First-principles data

r2SCAN meta-GGA gives an a-BeO/GaN gate stack (remark: a learned potential made the glass) a ρ (insulator) of 2.38 g/cc and a high-frequency dielectric constant of the insulator of 2.65.
r2SCAN meta-GGA gives an a-Hf0.8Al0.2O1.16N0.5/4H-SiC gate stack (remark: a learned potential made the glass) a ρ (insulator) of 8.58 g/cc and a high-frequency dielectric constant of the insulator of 4.80.
r2SCAN meta-GGA predicts that amorphous MgTiO3 on 4H-SiC (remark: a learned potential made the glass) has a ρ (insulator) of 3.36 g/cc and a high-frequency dielectric constant of the insulator of 3.92.
r2SCAN meta-GGA gives an a-Al2Zn2O5/GaN gate stack (remark: a learned potential made the glass) a ρ (insulator) of 3.77 g/cc and a high-frequency dielectric constant of the insulator of 2.98.
r2SCAN meta-GGA gives an a-Hf0.6Al0.4O1.8/4H-SiC gate stack (remark: a learned potential made the glass) a ρ (insulator) of 6.80 g/cc and a high-frequency dielectric constant of the insulator of 3.50.
r2SCAN meta-GGA gives amorphous CaO on GaN (remark: a learned potential made the glass) a ρ (insulator) of 2.84 g/cc and a high-frequency dielectric constant of the insulator of 3.27.
r2SCAN meta-GGA gives amorphous Mg0.8Tb0.2O0.67N0.29 on 4H-SiC (remark: a learned potential made the glass) a ρ (insulator) of 4.30 g/cc and a high-frequency dielectric constant of the insulator of 3.99.
r2SCAN meta-GGA gives an a-Sc0.8In0.2O1.5/4H-SiC gate stack (remark: a learned potential made the glass) a ρ (insulator) of 4.22 g/cc and a high-frequency dielectric constant of the insulator of 4.14.